{"formula": "Ia-3 Y2O3(110) on F-43m GaSb(110)", "xc": "r2SCAN+rVV10", "work of separation [J/m²]": 0.556, "shortest distance across [Å]": 1.88, "interface dipole [eV]": -1.36}
{"formula": "2D heterostructure MgAl2S4/SnS2", "xc": "r2SCAN+rVV10 with HSE06 band edges", "remark": "this method failed a lab check: barrier for holes", "hole barrier from the lower sheet into the upper [eV]": -1.44}
{"formula": "R-3 Pd20Te7(01-12) on Pmn21 Cu2MgSiS4(010)", "xc": "r2SCAN+rVV10", "shortest distance across [Å]": 2.40, "interface dipole [eV]": -0.0348}
{"formula": "pyrochlore Gd2Ti2O7(110) grown on monoclinic Cu2SiS3(010)", "xc": "r2SCAN+rVV10", "work of separation [J/m²]": 0.968, "shortest distance across [Å]": 1.63, "interface dipole [eV]": -1.74}
{"formula": "hexagonal HfB2(10-11) grown on tetragonal AgInS2(101)", "xc": "r2SCAN+rVV10", "shortest distance across [Å]": 1.87, "interface dipole [eV]": -0.572}
{"formula": "2D heterostructure PbI2/WSi2N4", "xc": "r2SCAN+rVV10 with HSE06 band edges", "remark": "this method failed a lab check: barrier for holes", "hole barrier from the lower sheet into the upper [eV]": 1.11}
{"formula": "body-centered cubic Ta(110) grown on SiO2(110) (I-42d), lattice match 4", "xc": "r2SCAN+rVV10", "shortest distance across [Å]": 1.94}
{"formula": "cubic PbS(100) deposited on InSe(0001) (P-6m2), lattice match 2", "xc": "r2SCAN+rVV10 with HSE06 band edges", "valence offset (film less substrate) [eV]": 1.26, "conduction offset (film less substrate) [eV]": 0.601}
{"formula": "cubic LaSn3(111) contact on rhombohedral KDyS2(0001)", "xc": "r2SCAN+rVV10 with HSE06 band edges", "remark": "this method failed a lab check: a barrier's change between two metals on one substrate; 4f levels left out", "electron barrier [eV]": 2.86, "hole barrier [eV]": 0.302}
{"formula": "orthorhombic IrSi(010) grown on tetragonal LaOF(100)", "xc": "r2SCAN+rVV10", "remark": "this method failed a lab check: work of separation", "work of separation [J/m²]": 1.31}
{"formula": "cubic HoTl(110) grown on orthorhombic La2TiO5(010)", "xc": "r2SCAN+rVV10", "shortest distance across [Å]": 2.17, "interface dipole [eV]": 2.07}
{"formula": "hexagonal Hf(0001) grown on tetragonal Ba4Sb2O(001)", "xc": "r2SCAN+rVV10", "shortest distance across [Å]": 2.97, "interface dipole [eV]": 2.25}